formula  space group  case  method  remark  result
Sn2GeSiS8  Cmm2  -  DFT-LDA  -  average DOS within approximately ±0.4 eV of the Fermi level 0.212 states/eV per atom
TaNbSe5  P2/m  -  GGA-PBEsol  -  average DOS within approximately ±0.4 eV of the Fermi level 0.627 states/eV per atom
NbWMo2Se8  P3m1  at 2 GPa  PBE+D3(BJ)  -  average DOS within approximately ±0.4 eV of the Fermi level 0.216 states/eV per atom
Zr4RuPt3Si4  Pm  +3% uniaxial strain along [010]  GGA-PBE  -  average DOS within approximately ±0.4 eV of the Fermi level 0.535 states/eV per atom; E(ε) − E(0) 8.732 meV atom⁻¹; uniaxial tensile stress (negative in compression) 5.600 GPa
VMoB4  P-6m2  -  GGA-PBE  -  average DOS within approximately ±0.4 eV of the Fermi level 0.318 states/eV per atom
CoNi3Si8  P4/mmm  -  LDA (VWN)  -  average DOS within approximately ±0.4 eV of the Fermi level 0.189 states/eV per atom
Pb6C5Ge  P3m1  -  r²SCAN  doubtful: the average over energy may be far from the value at the Fermi level itself, and can even change the other way  average DOS within approximately ±0.4 eV of the Fermi level 0.173 states/eV per atom
MnFeP2  Pmc21  -  GGA-PBEsol  -  average DOS within approximately ±0.4 eV of the Fermi level 0.695 states/eV per atom; spin polarization near the Fermi level -29.35 %; highest spin moment of any atom 0.608 μB; relative energy E_rel (reference: Pmn21 ordering) 1.491 meV atom⁻¹